Calculated properties

gas-phase electron-impact dissociative ionization SiO(OH)$_2$ + e⁻ → O⁺ + Si(OH)$_2$ + 2e⁻; CCSD(T)//ωB97X-D3(BJ) (remark: not checked against measurements); thermodynamic energy threshold E$_{thr}$ at 0 K: 19.22 eV
the gas-phase dissociative ionization e⁻ + RhCl(NH2) → Rh(NH2)⁺ + Cl + 2 e⁻; r2SCAN-D4//ωB97X-D3(BJ) (remark: not checked against measurements; a ground state's spin is unsure); thermodynamic energy threshold E$_{thr}$ at 0 K: 11.01 eV
gas-phase electron-impact dissociative ionization e + TaF$_5$(PH$_3$) → TaF$_5$⁺ + PH$_3$ + 2e; r2SCAN-D4//ωB97X-D3(BJ) (remark: not checked against measurements); thermodynamic energy threshold E$_{thr}$ at 0 K: 13.88 eV
gas-phase electron-impact dissociative ionization e + CoI(CO)$_2$ → Co(CO)$_2$⁺ + I + 2e; CCSD(T)//ωB97X-D3(BJ) (remark: not checked against measurements); thermodynamic energy threshold E$_{thr}$ at 0 K: 9.65 eV
gas-phase electron-impact dissociative ionization Zr(SiH$_3$)$_4$ + e⁻ → Zr(SiH$_3$)$_3$⁺ (rearranged) + SiH$_3$ + 2e⁻; B2GP-PLYP-D3(BJ)//ωB97X-D3(BJ) (remark: not checked against measurements); thermodynamic energy threshold E$_{thr}$ at 0 K: 7.94 eV
gas-phase dissociative ionization e⁻ + MgCl(OtBu) → Mg(OtBu)⁺ (rearranged) + Cl + 2 e⁻; ωB97M-V//ωB97X-D3(BJ) (remark: not checked against measurements); thermodynamic energy threshold E$_{thr}$ at 0 K: 11.86 eV
the gas-phase dissociative ionization e⁻ + ZrF4(NH3) → ZrF3(NH3) + F⁺ + 2 e⁻; r2SCAN-D4//ωB97X-D3(BJ) (remark: not checked against measurements); thermodynamic energy threshold E$_{thr}$ at 0 K: 24.27 eV
gas-phase dissociative ionization e⁻ + Hf(MeCp)2Me → Hf(MeCp)Me + MeCp⁺ + 2 e⁻; r2SCAN-D4//ωB97X-D3(BJ) (remark: not checked against measurements; a ground state's spin is unsure); thermodynamic energy threshold E$_{thr}$ at 0 K: 12.46 eV